First-principles data

compound, system, functional, M_tot per cell [μB], maximum local spin moment [μB]
MnTeMoO6, "neutral vacant Mn site in a sheet, 36 atoms/cell", r2SCAN+rVV10, 13, 4.207